First-principles data

When 2H-tungsten disulfide is calculated with PBE0-1/3, the theoretical Eg is 2.56 eV. In the lab, it shows a band gap of 1.4 eV (bulk, indirect).

We ran DFT-HSE06 on PtGe2 (Pnnm) (+2% biaxial strain in the (001) plane, other dimensions held) and found that its theoretical Eg is 0.00 eV. In the lab, unstrained PtGe2 (Pnnm) shows a band gap of 0 eV (metallic, no gap).

We ran DFT-HSE06 on AgAu₆Li (Cmmm) (+0.75% uniaxial strain along [010]) and found that its theoretical Eg is 0.00 eV.

When ordered Rb₀.₅K₀.₅MgSb (P4mm) is calculated with DD-RSH-CAM, the theoretical Eg is 1.84 eV.

We ran DFT-HSE06 on Rb2Ca2SbBi (P4mm) (+3% uniaxial strain along [100], other dimensions held) and found that its theoretical Eg is 1.64 eV.

We ran MS0 on Cs5K3S2Se2 (Cm) (+1.2% uniaxial strain along [100]) and found that its theoretical Eg is 2.47 eV.

When Ga₂HfZn (P4/mmm) is calculated with AM05, the theoretical Eg is 0.00 eV.

When HgZnTe2 (R3m) is calculated with r2SCAN0, the theoretical Eg is 1.56 eV.

When NbS₄Sn (C2/m) is calculated with HISS, the theoretical Eg is 0.00 eV.

We ran PBEsol+DMFT on Mn2CrSn (F-43m) and found that its theoretical Eg is 0.00 eV.

When Ca4PBiBr2 (P2/m) is calculated with HISS, the theoretical Eg is 1.43 eV.

When Ba₂CuLiSb₂ (P-6m2) is calculated with HSE12s, the theoretical Eg is 0.79 eV.

When C₃Ta₂Ti₄ (P3m1) is calculated with DFT (LDA), the theoretical Eg is 0.00 eV.

When TaS2 (R-3m) (-0.8% uniaxial strain along [1-100]) is calculated with rVV10, the theoretical Eg is 0.00 eV.

We ran DD-RSH-CAM on TaTe₄Tl₃ (I-43m) and found that its theoretical Eg is 1.82 eV.

We ran DFT-HSE06 on RaMgPH (P3m1) and found that its theoretical Eg is 2.68 eV.

When GaRe₅ (Cmmm) (-3% biaxial strain in the (100) plane) is calculated with DFT-r2SCAN, the theoretical Eg is 0.00 eV.

When AlAuCdS₃ (Cm) is calculated with DFT-HSE06, the theoretical Eg is 1.47 eV.

We ran DFT-HSE06 on Ag₂Se₂Sr (I4/mmm) and found that its theoretical Eg is 1.23 eV.

When potassium phosphide (P6₃/mmc) is calculated with DFT-HSE06, the theoretical Eg is 0.83 eV.

When O₆SrW₂ (C2/m) is calculated with DFT (LDA), the theoretical Eg is 1.31 eV.

We ran WC on ordered W₀.₆₂₅Mo₀.₃₇₅ (P-4m2) and found that its theoretical Eg is 0.00 eV.

We ran DFT-HSE06 on Ge₄PbSn (Imm2) (at 3 GPa) and found that its theoretical Eg is 0.00 eV.

We ran HSE12s on CoFeLaP₂ (I-4m2) and found that its theoretical Eg is 0.00 eV.